Calculated properties

r2SCAN meta-GGA predicts that a (001)-oriented surface of tetragonal SrPdGe3 (I4mm, #107) (top layer a half-occupied layer of Sr, then Ge) has an E_vac − E_F of 2.67 eV. r2SCAN meta-GGA gives the (110) surface of Zr5AlPb2 (I4/mcm) (ending in Zr2Pb2 over 2 Zr) an E_vac − E_F of 4.10 eV. r2SCAN meta-GGA predicts that a (110)-oriented surface of filled skutterudite LaPt4Ge12 (top layer 2 Ge, then Pt2Ge2) has an E_vac − E_F of 4.62 eV. r2SCAN meta-GGA gives a (11-20)-oriented surface of hexagonal Sc3Ru3Ge2B (P-62m, #189) (top layer Sc, then 2 Ru) an E_vac − E_F of 3.63 eV. r2SCAN meta-GGA predicts that a (10-10)-oriented surface of hexagonal Sc3Ni2Zn3 (P-62m, #189) (top layer ScZn, then Zn) has an E_vac − E_F of 3.40 eV. r2SCAN meta-GGA gives a (101)-oriented surface of tetragonal Th2Ge (I4/mcm, #140) (top layer Th, then Ge) an E_vac − E_F of 2.97 eV. r2SCAN meta-GGA predicts that a (10-11)-oriented surface of hexagonal Y5Pt3 (P63/mcm, #193) (top layer Y, then Pt) has an E_vac − E_F of 2.97 eV. r2SCAN meta-GGA predicts that a (10-10)-oriented surface of trigonal Sr3RhTi2O9 (P-3m1, #164) (top layer a half-occupied layer of O, then SrTiO, 2 O and SrRhO) has an E_vac − E_F of 5.73 eV. r2SCAN meta-GGA gives the (100) surface of V3Co20B6 (Fm-3m) (ending in 4 Co over 4 Co and VCo4B4) an E_vac − E_F of 4.53 eV. r2SCAN meta-GGA predicts that the (101) surface of Ni3Pt4Sn (I4/mmm) (ending in half a plane of Sn over Pt) has an E_vac − E_F of 4.81 eV. r2SCAN meta-GGA predicts that a (110)-oriented surface of orthorhombic Sc5In2Te2 (Cmce, #64) (top layer a half-occupied layer of Sc, then Sc and In) has an E_vac − E_F of 3.36 eV. r2SCAN meta-GGA gives a (011)-oriented surface of orthorhombic Y6GaAl2 (Immm, #71) (top layer Ga, then YAl) an E_vac − E_F of 3.84 eV.